DFT results

We ran PBE0-D3(BJ)//ωB97X-D3(BJ) on the homogeneous gas-phase protolytic reaction between TaCl<sub>5</sub> and HI producing TaCl<sub>4</sub>I and HCl (remark: the same calculation in ωB97M-V missed its lab check on activation energies) and found that its enthalpy barrier at 298 K with respect to the free reactants on the singlet potential energy surface is 13.4 kJ/mol. When the gas-phase reaction BEtCl2 → BHCl2 + C2H4 is calculated with PBE0-D3(BJ) (remark: the same calculation in ωB97M-V missed its lab check), the single-step barrier height in enthalpy at 298 K is 177.7 kJ/mol and the S<sub>TS</sub> − S<sub>reactants</sub> at 298 K and 1 bar, single step is -15 J/(mol K). We ran PW6B95-D3(BJ)//ωB97X-D3(BJ) on the bimolecular gas-phase addition step H<sub>2</sub> + WO<sub>2</sub>Cl<sub>2</sub> → WH(O)(OH)Cl<sub>2</sub> (remark: not checked against measurements) and found that its enthalpy barrier at 298 K with respect to the free reactants on the singlet potential energy surface is 152.9 kJ/mol. When the gas-phase reaction CoCp(CO) + B(OH)(OSiH3)2 → CoH(OB(OSiH3)2)Cp(CO) (second reactant: a molecular model of boron's hydroxyl; surface modeled: silica) is calculated with PBE0-D3(BJ)//ωB97X-D3(BJ) (remark: not checked against measurements), the enthalpy barrier at 298 K with respect to the free reactants on the singlet potential energy surface is 99.8 kJ/mol. We ran PBE0-D3(BJ) on the gas-phase reaction SiH3(StBu) → SiH2 + tBuSH (remark: not checked against measurements; the saddle lies below the separated products) and found that its single-step barrier height in enthalpy at 298 K is 239.8 kJ/mol and its S<sub>TS</sub> − S<sub>reactants</sub> at 298 K and 1 bar, single step is 3 J/(mol K). We ran PBE0-D3(BJ)//ωB97X-D3(BJ) on the homogeneous gas-phase silylation step MoO<sub>2</sub>F<sub>2</sub> + SiH<sub>2</sub>Cl<sub>2</sub> → MoO<sub>2</sub>(SiHCl<sub>2</sub>)F + HF (remark: not checked against measurements) and found that its enthalpy barrier at 298 K with respect to the free reactants on the singlet potential energy surface is 157.2 kJ/mol. We ran PBE0-D3(BJ)//ωB97X-D3(BJ) on the gas-phase reaction NH3 + SiF(OSiH3)3 → HF + Si(NH2)(OSiH3)3 (second reactant: a molecular model of a fluoride; surface modeled: silica) (remark: not checked against measurements) and found that its enthalpy barrier at 298 K with respect to the free reactants on the singlet potential energy surface is 84.6 kJ/mol. We ran PBE0-D3(BJ)//ωB97X-D3(BJ) on the gas-phase protolysis TiBr4 + HI → TiBr3I + HBr (remark: the same calculation in ωB97M-V missed its lab check on activation energies) and found that its enthalpy barrier at 298 K with respect to the free reactants on the singlet potential energy surface is 47.0 kJ/mol.